DFT results

Compound & Symmetry & Case & Functional & Remark & Result \\
\hline
AlSb (F-43m) with C on 3.12% of the Sb sites (5.4×10²⁰ cm⁻³) & - & periodic array of neutral dopants, at the undoped r2SCAN+rVV10 lattice, no spin-orbit coupling & TASK on r2SCAN geometries & not checked against measurements & free-hole count per dopant 1 \\
carbon on the oxygen site with added fluorine near the interface of a-HfO$_2$ on a-InGaZnO$_4$ & - & within non-crystalline InGaZnO$_4$, 6.1 Å from interface no. 1 & HSE06 & one site in one model; includes a wider rearrangement of the stack; an unsure charge correction; not checked against measurements & defect passivation energy, F$_2$ molecule reference, mid-gap Fermi level of amorphous InGaZnO$_4$ (negative = energy released) -2.22 eV; defect passivation energy using HF precursor, 1/2 H$_2$ released, mid-gap Fermi level of amorphous InGaZnO$_4$ (negative = energy released) 0.69 eV \\
amorphous In2O3 & - & O atom (bonded to 4 In; 3.20 Å from the defect) at an O vacancy holding one H (charge +1; as H on metal; the missing O was bonded to 4 In; nearest metals In at 2.0 Å, In at 2.1 Å, In at 2.2 Å, In at 2.9 Å and In at 3.5 Å) & LAK on r2SCAN geometries & such values missed their lab check; a learned potential made the glass & ¹⁷O quadrupole coupling C_Q (eQV_zz/h) 2.59 MHz \\
ordered ZnSe$_{0.25}$S$_{0.75}$ & P$\bar{4}$3m & As on the Zn site, ordered phase of the alloy & r2SCAN & - & number of unpaired electrons in the +2 charge state 1; number of unpaired electrons in the +1 charge state 0.0; number of unpaired electrons in the 0 charge state 1; number of unpaired electrons in the -1 charge state 0.0; m$_{loc}$(As), q = +2, PAW-sphere projection 0.09 Bohr magnetons; m$_{loc}$(As), q = 0, PAW-sphere projection 0.32 Bohr magnetons \\
α-quartz SiO$_2$ & P3$_2$21 & complex formed by Zr on the Si site and S on the O site, total magnetization (μB): 1 for q = +3, 0 for q = +2, metastable minimum for q = +3 & DD-r2SCAN & it has rearranged away from the named sites; an unsure charge correction & charge-state transition level (3+/2+) referenced to the VBM 1.50 eV; charge-state transition level (3+/2+) under the CBM 9.09 eV \\
ZnInGaO4 & R3m & Mn on In's site, ordered model, charge +1, 3 unpaired electrons & r2SCAN & - & Mn displacement from the ideal lattice site 0.00 Å \\
BP (F-43m) with Se on 6.25% of the P sites (2.7×10²¹ cm⁻³) & - & periodic array of neutral dopants, at the undoped r2SCAN lattice & r2SCAN & not checked against measurements & mean stress-free linear lattice strain 0.379 %; Δa/a per unit doping concentration 1.42 Å³; calculated band gap change due to dopant-induced lattice strain alone 0.016 eV \\
antipolar orthorhombic (Pbca) Hf0.5Zr0.5O2 with Sc on 9.38% of the cation sites and V on 9.38% of the cation sites & - & stress-free, one quasi-random Hf13Zr13Sc3V3O64 cell & r2SCAN+rVV10 & - & average Bader charge of Sc 2.13 e; average Bader charge of Hf 2.72 e; average Bader charge of Zr 2.69 e; average Bader charge of V 2.34 e; average Bader charge of O -1.31 e \\
monoclinic Ga$_2$O$_3$ & - & complex formed by the Ga vacancy and N on the O site, mean bond lengths 1.84 Å to the 4 O neighbours of the Ga site and 1.87 Å to the 3 Ga neighbours of the O site, net magnetization 1 μB at charge -1 and 0 μB at charge -2, metastable configuration of charge -2 & HSE06 + one-dimensional multiphonon theory & one charge is never the lowest (negative U); the host also self-traps holes; other routes probably dominate; such values missed their lab check badly, and real capture can be far faster & direct multiphonon hole capture cross-section at 300 K, charge state -2 7.4e-24 cm²; direct multiphonon hole capture cross-section at 150 K, charge state -2 1e-24 cm²; direct multiphonon hole capture cross-section at 450 K, charge state -2 8.6e-23 cm²; hole trapping coefficient at 300 K via direct multiphonon emission, trap charge state -2 prior to capture 4.5e-17 cm³/s; E$_a$(σ$_p$) near 300 K, q = -2 before capture 0.13 eV \\
HfO$_2$ & Pca2$_1$ & complex formed by interstitial H and Sr on the Hf site, charge 0, spin 1/2, about C1 symmetry, nucleus: Hf with 7 O at 2.01 to 2.32 Å, 2.09 Å from the atom with the most spin & PBEsol on HSE06 geometries & this charge is never the stable one; the electron may be partly the host's own; the isotropic part lacks core polarization & A$_{iso}$(¹⁷⁷Hf) -17.6 MHz; axial part (A∥ − A$_{iso}$)/2 of the ¹⁷⁷Hf hyperfine tensor -0.74 MHz \\
fragmentation of surface-bound Mo(C$_6$H$_6$)(CO)$_3$ into surface-bound Mo(C$_6$H$_6$)(CO)$_2$ and CO on the (110) face of molybdenum initially covered by 9.1 CO/nm² & - & surface cell area 1.75 nm² & harmonic transition-state theory on optB88-vdW//rev-vdW-DF2 & the same calculation in rev-vdW-DF2 missed its lab check on clean surfaces' barriers; the barrier may be too high, as the path starts above the reactants' lowest state; may be too fast, as any rise to the separated fragments isn't counted & log10 of the forward rate constant in s⁻¹ at 200 °C -6.5; log10 of the forward rate constant in s⁻¹ at 300 °C -2.9; log10 of the forward rate constant in s⁻¹ at 400 °C -0.4 \\
β-Si$_3$N$_4$(0001) with 6.0 NH$_2$/nm² and 6.0 NH/nm² & - & band of the skeletal bend at N bonded to two C and Hf (mixed with the skeletal bend at Hf bonded to five N; 3 modes per cell) at the reacting site after the step N-H* + Hf(NEtMe)4 → N-Hf(NEtMe)3* + HNEtMe, cell area 1.5 nm² & PBEsol & not checked against measurements; the product may have lower forms & IR intensity per cell with the field normal to the surface 4.7 km/mol \\